At the ωB97M-V//ωB97X-D3(BJ) level, the gas-phase dissociation MoCpCl(CO)⁺ → MoCp(CO) + Cl⁺ (remark: not checked against measurements; a ground state's spin is unsure) shows a dissociation energy at 0 K of 10.62 eV.
According to r2SCAN+rVV10, a free-standing (-111) slab of monoclinic (P21/c) HfO2 with 5 cation layers (with 5 H2O taken up on each face per 44 Å² cell) (remark: not checked against measurements) has an effective coordination number in cation layer 1 (counted from the surface, mean of both faces) of 6.7, an effective coordination number in cation layer 2 (counted from the surface, mean of both faces) of 6.8 and an effective coordination number in cation layer 3 (counted from the surface, mean of both faces) of 6.8.
According to hybrid DFT (HSE06), a regular Al-O bond near the interface of amorphous Al2O3 on β-Ga2O3(-201) (1.7 Å into the amorphous Al2O3 from interface 1, total charge 0, reaction: among the atoms of Al-O + H2, a step that breaks Al-O and forms Al-H) (remark: one path at one site in one model; an end point may not be fully relaxed; the path dips below its start; not checked against measurements) has a reaction energy (final less initial state) of -0.23 eV.
According to transition-state theory on optB88-vdW//r2SCAN+rVV10, the reaction O-H* + Hf(NEtMe)4 → O-Hf(NEtMe)3* + HNEtMe (Hf(NEtMe)4 = tetrakis(ethylmethylamido)hafnium) on hydroxylated m-ZrO2(-111), bridging OH coverage 4.5 nm⁻² (1.33 nm² cell, gas at 10 Pa) (remark: r2SCAN+rVV10 missed its lab check on sticking probabilities; includes a rearrangement of the surface; with estimated vibrations) has a log10 of the rate constant of the reaction from the adsorbed state in s⁻¹ (250 °C) of 11.1.
At the ωB97M-V//ωB97X-D3(BJ) level, the gas-phase dissociation RuCpCl⁻ → RuCl + Cp⁻ (remark: not checked against measurements; unsure, as CCSD(T) disagrees; a ground state's spin is unsure) shows a dissociation energy at 0 K of 3.32 eV.
According to r2SCAN+rVV10, the reaction Mo(cht)(CO)3 → Mo(cht)(CO)2* + CO* (Mo(cht)(CO)3 = tricarbonyl(cycloheptatriene)molybdenum) at a full inhibitor layer of aniline (bound by aniline → C6H6N* + ½ H2; 2.6 per nm²), less one molecule per cell, on pristine Mo(110) (1.54 nm² cell) (remark: not checked against measurements) has a reaction energy (from the separated reactants to the adsorbed products) of -4.31 eV.
According to r2SCAN+rVV10, an N atom (in C8H25N4Sn; bonded to 2 C and Sn; one of 2 alike) of reacted Sn(NMe2)4 (turned into C8H25N4Sn (with H from the slab, on O)) on amorphous SiO2 surface at a coverage of 4.1 OH per nm² (coverage 0.69 per nm²) (remark: one small patch, and a learned potential made the glass; the surface is metastable, as it has a lower form; other products may be lower) has a bond length N-C of 1.45 Å, a bond length N-Sn of 2.05 Å and a height above the adsorbate-free surface's top heavy atom of 1.6 Å.
According to DFT (r2SCAN), a Ga atom (bonded to 5 O; to 4 O without the defect; 2.35 Å from the defect) at interstitial H (charge +1; as a hydroxyl; nearest metals Ga at 2.4 Å, Zn at 2.6 Å, In at 2.6 Å, Ga at 2.7 Å and Zn at 2.9 Å) in amorphous In-Ga-Zn-O (In:Ga:Zn = 1:3:2) (remark: not checked against measurements; a learned potential made the glass; without the cell's charged background, about 0.2 eV higher per unit of positive charge; with the core hole its sign may differ) has an initial-state Ga 1s binding-energy shift (relative to its element's mean in the defect-free film) of 0.47 eV and an initial-state Ga 1s binding-energy shift (relative to the same atom without the defect) of 0.28 eV.
At the PW6B95-D3(BJ)//ωB97X-D3(BJ) level, the gas-phase reaction WCl5 + SiF(OSiH3)3 → WCl4F + SiCl(OSiH3)3 (second reactant: a molecular model of a fluoride; surface modeled: silica) (remark: not checked against measurements; strong spin-orbit coupling is left out) shows a reaction enthalpy at 298 K of 36.9 kJ/mol.
According to r2SCAN-D4//ωB97X-D3(BJ), Cl atom loss from gaseous GaCl3(C2H4) to form GaCl2(C2H4) (remark: not checked against measurements) has a bond dissociation energy at 0 K of 3.98 eV.
At the rev-vdW-DF2 level, an ordered monolayer of the carboxylic acid C13H10O2 (R-COOH → RCOO* + ½ H2, R = biphenyl-4-yl) on clean ruthenium (0001) surface (3.97 molecules per nm², 2 per cell) (remark: this kind of calculation missed its lab check; such changes were mostly too negative) shows a change in work function on coating of -1.82 eV.
At the rev-vdW-DF2 level, the reaction Mo(C6H6)* → Mo* + C6H6* on Si-terminated hexagonal MoSi2(10-11) (remark: this method missed its lab check; the saddle has no imaginary mode on a rigid slab; a much lower path may exist; DFT didn't follow the whole path) shows an activation barrier from the adsorbed reactant of 2.90 eV.